Calculated properties

According to r2SCAN, GeSSe (Pc, no. 7) (remark: doubtful: it includes the strain energy of another functional's geometry) has a total energy with respect to the I212121-ordered phase of 2.322 meV/atom.